Calculated properties

compound, symmetry, case, functional, remark, result
CaMg3Sr2, -, "(110)-oriented film, about 9 Å thick (on the ordered crystal's own axes), with Ba for the outermost Ca", EV93, -, "near-Fermi-level density of states (DOS, window half-width ≈ 0.2 eV) 1.149 states/eV per atom"
PdRb2SSe, #36, "(100)-oriented surface, 3.7 Å film", r2SCAN+D3(BJ)-ATM, -, surface energy σ 0.55 J/m2
PRhTi, #157, "Ti_Rh[0], 27-atom cell, from the pure elements", r2SCAN, -, defect formation energy 0.25 eV
AuNi5Sn2, #40, "Sn_Au[0], 48-atom cell", vdW-DF2, -, "near-Fermi-level density of states (DOS, window half-width ≈ 0.4 eV) 0.641 states/eV per atom"
Ca2Si3Zn6, #157, "Ca_Zn[0] (7-fold site), 33-atom cell", HSE06, -, "near-Fermi-level density of states (DOS, window half-width ≈ 0.4 eV) 0.182 states/eV per atom"
CaYAsS, R3m, -, HISS, -, elastic modulus C33 117.4 GPa; elastic modulus C44 50.64 GPa; VRH Poisson's ratio 0.214; polycrystalline longitudinal sound velocity 5.679 km/s; transverse elastic wave velocity in the polycrystal 3.427 km/s; θ_D from elastic constants 389.9 K
Cd2Mg2S7Zn3, #1, "Zn_Cd[0] (site 2 of 2), 28-atom cell", LDA, -, theoretical largest eigenvalue gap in the neighborhood of the Fermi level 1.954 eV; theoretical HOMO-LUMO energy gap ΔE_HL 1.954 eV
Rh2ZnIn5, P42/m, "(001) surface, 7.1 Å film", r2SCAN+rVV10, -, surface energy σ 1.45 J/m2
NiO2Rb3, #136, "Co_Ni, 1 in 4", HSE06, -, substitutional energy -0.32 eV
CrOs4RuV6, #44, -, PET-OMat-S (machine-learned potential), -, G_VRH 114.3 GPa; Young's modulus (Voigt–Reuss–Hill average) 299.6 GPa; largest normal-mode wavenumber at the simulation cell's Brillouin-zone center 299.3 cm⁻¹; V6CrRu5–V6CrOs5 mixing energy (Immm endmembers as reference) -4.624 meV per atom; VRH Poisson's ratio 0.310; polycrystalline longitudinal sound velocity 5.770 km/s
Hf2N4NbZr, #166, "(11-20)-oriented surface, 6.3 Å film", r2SCAN+D3(BJ), -, vacuum work function 3.08 eV
HISeZr, #160, "two-dimensional crystal, 2 layers", r2SCAN+D3(BJ), doubtful, electron affinity 2.63 eV